When Si-precovered Mo(110) (14.3 Si per nm²) with adsorbed MoI (simulation cell of 1.12 nm² in the surface plane) is calculated with rev-vdW-DF2 (remark: the surface itself rearranges; an adsorbed state may be short-lived), the smallest bond length between Mo of the adsorbate and Si of the surface is 2.46 Å, the nearest-neighbour distance from adsorbate Mo to surface Mo is 2.73 Å and the Mo–I bond length in the adsorbate is 2.71 Å.
We ran rev-vdW-DF2 on surface-bound MoCl5 on silicon-terminated tetragonal MoSi2(112) (remark: some starts fell apart, so it may be short-lived) and found that its smallest bond length between Mo of the adsorbate and Si of the surface is 2.48 Å, its nearest-neighbour distance from adsorbate Mo to surface Mo is 3.41 Å, its smallest bond length between Cl of the adsorbate and Si of the surface is 2.17 Å and its longest intra-adsorbate Mo-Cl bond length is 2.73 Å.
When MoOCl4* on Si-terminated Mo3Si(110) is calculated with rev-vdW-DF2, the smallest bond length between Mo of the adsorbate and Si of the surface is 2.53 Å, the nearest-neighbour distance from adsorbate Mo to surface Mo is 2.53 Å, the smallest bond length between Cl of the adsorbate and Mo of the surface is 2.49 Å, the smallest bond length between Cl of the adsorbate and Si of the surface is 2.20 Å, the smallest bond length between O of the adsorbate and Si of the surface is 1.70 Å and the smallest bond length between O of the adsorbate and Mo of the surface is 2.15 Å.
We ran rev-vdW-DF2 on MoH* on Si-terminated Mo5Si3(110) and found that its smallest bond length between Mo of the adsorbate and Si of the surface is 2.38 Å, its nearest-neighbour distance from adsorbate Mo to surface Mo is 2.61 Å, its smallest bond length between H of the adsorbate and Mo of the surface is 1.85 Å and its Mo–H bond length in the adsorbate is 1.97 Å.